Computed values

| compound | space group | case | theory | remark | result |
|---|---|---|---|---|---|
| HfZrO4 | Pc | C on O's site next to Ti on Hf's site, polar orthorhombic phase, Hf and Zr in alternate (001) planes, charge +1, spin 1/2, on the O site with 2 Hf and 1 Zr at a mean 2.11 Å, about C1 symmetry, nucleus: O with 2 Zr at 2.00 to 2.08 Å and 1 Ti at 2.33 Å, 2.64 Å from the atom with the most spin | PBEsol on HSE06 geometries | this charge is never the stable one; the sign means little, as η is near 1 | ¹⁷O quadrupolar coupling constant CQ -1.52 MHz |
| baddeleyite (ZrO2) | - | complex of a H interstitial and a substitutional Al impurity at the Zr site, charge -1, spin 1/2, about C1 symmetry, nucleus: Zr with 7 O at 2.03 to 2.31 Å, 3.92 Å from the atom with the most spin | PBEsol on HSE06 geometries | hardly checked against measurements for such a metal; this charge is never the stable one; much of the isotropic part may be the PAW potential's error; the isotropic part is numerically unsure by about 3 MHz; the orbital term is left out, and may be large; the isotropic part lacks core polarization | ⁹¹Zr Fermi contact term A_iso 7.02 MHz |
| aqueous cleavage of the Ge-Ge bond of Ge(OH)-Ge at a corner of a ten-atom cage cut from germanium and capped with H, as on a (111) face (a cluster model of germanium) by water | - | direct reaction in pure water with no adduct, 3 more waters included explicitly, alternative to the lowest route found | ωB97M-V/SMD//B3LYP-D4 | this method missed its lab check; rough, as a constrained structure stands in for a saddle; ωB97M-V's barriers for Ge and SiGe are far above those from measured etch rates | effective activation Gibbs energy at 25 °C (maximum rise above the lowest preceding minimum, reactants included) 141.2 kJ/mol |
| bare WC(0001), ending in W | - | ordered monolayer of the phosphonic acid C4H11O3P (R-PO(OH)2 → RPO3H* + ½ H2, R = butyl), 3.9 molecules per nm², 2 per cell | rev-vdW-DF2 | - | number of gauche torsions along the tails, Ng 0 per cell; average number of bonds to the surface 3 per molecule; mean O_ads–W_surf bond length 2.26 angstrom |
| gaseous SiF4(NMe3) | - | name: tetrafluoro(trimethylamine)silicon | binary-encounter-Bethe (BEB) theory on G0W0 levels//ωB97X-D3(BJ) | this method missed its lab check | peak electron-impact total ionization cross section (TICS) 17.2 Å² |
| cubic BN | F-43m, no. 216 | substitutional Mn impurity at the B site, charge +2, spin 1, about Td symmetry, nucleus: B with 4 N at 1.54 to 1.58 Å, 2.63 Å from the atom with the most spin, mean of 12 alike | r²SCAN on HSE06 geometries | - | e²qQ/h for ¹¹B 0.94 MHz; site spin magnetisation (Voronoi-cell integration) 0.013 electrons |
| TiN(111), with a full layer of O in the places of the next N, and H on one O in three | - | Si atom (in SiH3; bonded to 3 H, and to O of the surface) of the adsorbed product of the step O-H* + SiH3(NiPr2) → O-SiH3* + HNiPr2, coverage 1.08 per nm² | PBEsol ΔSCF on r²SCAN+rVV10 geometries | not checked against measurements; an idealized termination; the product may have lower forms | ΔBE(Si 2p3/2) vs. Si bonded to 3 H and N in SiH3(NiPr2)(g) (adsorbate-free surface work function added) -1.31 eV |
| amorphous multicomponent oxide with In, Ga and Zn cations in a mole ratio of 4:2:3 | - | O atom (bonded to 2 In and 1 Ga; 3.72 Å from the defect) at an O vacancy holding one H (charge -1; as H on metal; the missing O was bonded to 3 In and 1 Zn; nearest metals In at 2.0 Å, In at 2.0 Å, Zn at 2.3 Å, In at 2.7 Å and Zn at 3.2 Å) | LAK on r²SCAN geometries | such values missed their lab check; a learned potential made the glass; it may ionize in a larger cell; metals trap two of the electrons, and in HSE06 such forms are almost never as stable as charge +1 | oxygen-17 quadrupolar coupling C_Q 4.77 MHz |
| tetragonal (P42/nmc) Hf0.25Zr0.75O2 with La on 12.5% of the cation sites and compensating vacancies on 3.12% of the O sites | - | stress-free, one quasi-random Zr21Hf7La4O62 cell | HSE06 on r²SCAN+rVV10 geometries | not checked against measurements; the polar phase is strongly distorted; the tetragonal cell is distorted, and is tetragonal only on average | shift of the highest occupied level from its position in the polar Pca2_1 phase, using anion alignment -0.12 eV; lowest unoccupied level relative to that of the polar Pca21 phase, aligned at the anions 0.16 eV |
| orthorhombic Ni2Si | Pnma, no. 62 | S interstitial, H2S/H2 atmosphere at 1 bar per gas, in the absence of compound formation | PBEsol on rescaled r²SCAN geometries | not checked against measurements; the small cell strains the interstitial, raising its energy | log10 of the sulfur solubility (atoms per host atom) at 100 °C -61.4; log10 of the sulfur solubility (atoms per host atom) at 400 °C -35.3; log10 of the sulfur solubility (atoms per host atom) at 800 °C -23.0 |
| C on O's site with added H near the interface of amorphous Al2O3 on β-Ga2O3(-201) | - | 0.8 Å inside β-phase Ga2O3 from interface #1 | DFT-HSE06 | one site in one model; the passivant doesn't stay bonded at the defect; includes a wider rearrangement of the stack; an unsure charge correction; this method missed its lab check | ε(+5/+1) above the β-Ga2O3 valence band maximum 2.80 eV |
| La/Sc co-doped CaTiO3 perovskite (4 La replacing Ca and 4 Sc replacing Ti per 8 f.u.) | - | one SQS realization, zero-stress geometry, s.g. P1, a ≤ b ≤ c in pseudocubic notation | DFT-PBEsol | not checked against measurements; the perovskite cell's tilts and polarity may come from its cation order; the cell is polar, so this may be a frozen ferroelectric's response; includes local shifts around the defects | ionic dipole moment per unit volume from formal charges 6.2 μC cm⁻² |
| ring-opening reaction between aqueous H2PO4⁻ and the strained-SiO2 model compound Si(OH)2O(SiH2O)2 via Si–O scission at Si(OH)2-O | - | associative pathway, 3 additional explicit waters, etchant concentration 1 mol/L | ωB97M-V/C-PCM//B3LYP-D4 | this method missed its lab check | G(reactant complex) − G(separated reactants) at 25 °C 6.4 kJ/mol; ΔG of TS1 for Si-O bond formation at 25 °C with respect to the separate reactants 29.9 kJ/mol; Gibbs free energy change for forming the intermediate adduct from the separated reactants at 25 °C 25.1 kJ/mol; ΔG‡ of the second TS (Si–O scission with H transfer, 25 °C) measured from the separated reactants 49.1 kJ/mol; ΔGPC relative to isolated reactants (T = 25 °C) -11.0 kJ/mol |
| bare MgO(100) | - | surface O atom (bonded to 4 Mg, and to N of the adsorbate; 0.6 Å above the adsorbate-free surface's top heavy atom) beside reacted NF3 (split into FN (on Mg and O) and 2 × F (on Mg)), coverage 0.71 per nm² | r²SCAN ΔSCF on r²SCAN+rVV10 geometries | its lab check passed, but had no case like this; other products may be lower | initial-state contribution to the O 1s core-level shift relative to the substrate peak 5.13 eV |
| homogeneous gas-phase reaction of the Sc(N(CH3)2)3 precursor with Si2H6 (silylated product Sc(N(CH3)2)2(SiH3), byproduct SiH3N(CH3)2) | - | - | PBE0-D3(BJ)//ωB97X-D3(BJ) | not checked against measurements | ΔHr(T = 298 K) 43.9 kJ/mol |
| wurtzite GaN | - | complex of a N vacancy and a substitutional Sc impurity at the Ga site, charge -1, spin 1, about Cs symmetry, nucleus: Ga with 4 N at 1.94 to 1.95 Å, 5.08 Å from the atom with the most spin | DFT-HSE06 | the ground state is unsure | site spin magnetisation (Voronoi-cell integration) 0.012 electrons; Ns↑ − Ns↓ in the atom's PAW sphere 0.004 electrons; atomic p spin population ρp (PAW sphere) 0.006 electrons; Nd↑ − Nd↓ in the atom's PAW sphere 0.002 electrons |
| clean 4H-SiC(11-20) surface | - | Si atom (bonded to 3 C and N) of intact adsorbed SiMe3(NMe2), at a coverage of 0.93/nm² | PBEsol ΔSCF on r²SCAN+rVV10 geometries | its lab check passed, but had no case like this; at best metastable, as a reacted form is lower | Si 2p3/2 core-level binding energy (CLBE, from the surface's pre-adsorption vacuum level, aligned to one measured peak) 106.72 eV; EB(Si 2p3/2) − EB(substrate Si 2p3/2) 1.15 eV |
| diamond(111), with one H on each top C atom | - | etch step (*C)3CH + H(g) → (*C)2CH2 + *C• (H• breaking the C-C back bond), 0.88 nm² cell | HSE06-D3(BJ)//r²SCAN+rVV10 with a CCSD(T) cluster correction | this method missed its lab check on barriers; a lower path may exist; semilocal DFT tends to lower or remove radicals' barriers | reaction barrier measured from the adsorbed initial state 2.32 eV; ΔE‡ measured from the separated reactants 2.36 eV; Ea,rev 0.64 eV; overall activation barrier ΔE‡ (largest uphill difference between any state and a subsequent one) 2.36 eV |
| gas-phase dissociation P(NH2)(OtBu)2⁻ (in loosely held pieces) → P(NH2)(OtBu) + OtBu⁻ | - | - | ωB97M-V//ωB97X-D3(BJ) | not checked against measurements; the ion is at best metastable | dissociation energy D_0 1.89 eV |
| Si0.5Ge0.5(100)(2×1) with two H per dimer (one on each atom) | - | etch step (*Ge)(*Si)(*SiH)GeH + HF(g) → (*Ge)(*SiH)GeHF + *SiH (HF breaking the Ge-Si back bond), reacting Ge (pre-reaction bonds Ge–H 1.54, Ge–Si 2.40/2.46, Ge–Ge 2.44 Å), 2.40 Å bond broken, 1.22 nm² slab cell | r²SCAN+rVV10 | its k-points omit Γ, so the gap may be too wide; one random arrangement of the alloy | theoretical electronic gap of the starting thin slab model, counting surface states 1.68 eV; theoretical thin-slab bandgap (transition state, surface states included) 1.43 eV; theoretical band gap of the thin slab with adsorbed products, including surface states 1.75 eV |
| pristine Si(100) in the p(2×2) asymmetric-dimer structure | - | band of the rock of CH3 bonded to Si (mixed with the antisymmetric Si-C stretch of CH3 bonded to Si; the 2nd highest in wavenumber of 3 such; 2 modes per cell) at the reacting site after the step SiMe3(NMe2) → SiMe3* + NMe2*, A_cell = 1.2 nm² | DFT-PBEsol | not checked against measurements; the product may have lower forms | out-of-plane IR intensity per cell 1.5 km/mol |
| Ag at the coincidence interface of Ru(0001) with Ta-terminated WC-type TaN(0001) | - | one solute atom per 1.01 nm², matched at 16:13 surface cells, rotated by 13.9°, TaN strained by 2.2% and 2.2% | RPBE | the same calculation in r2SCAN missed its lab check; an idealized interface, with no sites tried inside the TaN; the conductor would break within itself first | ΔW_sep per solute atom (Rice-Wang), solute on the Ru fracture surface, negative for embrittlement -1.10 eV |
| amorphous Ga-Zn oxide (Ga:Zn = 1:1) | - | Zn atom (bonded to 4 O; 3.61 Å from the defect) at interstitial H (charge +1; as a hydroxyl; nearest metals Zn at 2.4 Å, Zn at 2.5 Å, Zn at 2.5 Å, Ga at 3.0 Å and Zn at 3.0 Å) | LAK on r²SCAN geometries | such values missed their lab check; a learned potential made the glass | QCC C_Q for Zn-67 23.4 MHz |
| Si dangling bond with two N and one O back bonds near the Si(001)/Si4O5N2 interface | - | 1.9 Å into the amorphous Si4O5N2 from interface 1, total charge 0, reaction: Si-H + H2S → Si-SH + H2 | RPBE + transition-state theory with a kT/h prefactor | one path at one site in one model; an end point may not be fully relaxed; not checked against measurements | log₁₀ of the forward reaction rate (s⁻¹) including zero-point energy at 125 °C -13.3; log₁₀ of the forward reaction rate (s⁻¹) including zero-point energy at 400 °C -2.3 |